Computed values

* Ga$_{6}$N$_{2}$As$_{3}$Sb [P3m1]: PET-MAD-S 1.6 (machine-learned potential) c$_{44}$ 35.86 GPa, Poisson's ratio (Voigt–Reuss–Hill average) 0.309, longitudinal acoustic velocity (polycrystalline average) 4.686 km s⁻¹, transverse elastic wave velocity in the polycrystal 2.464 km s⁻¹, Debye characteristic temperature from elastic data 303.9 K
* Hf2Ti2C3N [R3m]: PET-OMAD-S (machine-learned potential) c$_{44}$ 189.4 GPa, Poisson's ratio (Voigt–Reuss–Hill average) 0.205, longitudinal acoustic velocity (polycrystalline average) 7.029 km s⁻¹, transverse elastic wave velocity in the polycrystal 4.283 km s⁻¹, Debye characteristic temperature from elastic data 634.8 K
* ZnPdLa$_{2}$ [P4/mmm]: PET-OMat-S (machine-learned potential) c$_{44}$ 7.35 GPa, Poisson's ratio (Voigt–Reuss–Hill average) 0.398, longitudinal acoustic velocity (polycrystalline average) 3.041 km s⁻¹, transverse elastic wave velocity in the polycrystal 1.253 km s⁻¹, Debye characteristic temperature from elastic data 142.7 K
* Ba$_{2}$AsTaO$_{6}$ [P4/mmm]: MACE-MPA-0 (machine-learned potential) c$_{44}$ 61.64 GPa, Poisson's ratio (Voigt–Reuss–Hill average) 0.265, longitudinal acoustic velocity (polycrystalline average) 5.354 km s⁻¹, transverse elastic wave velocity in the polycrystal 3.026 km s⁻¹, Debye characteristic temperature from elastic data 409.5 K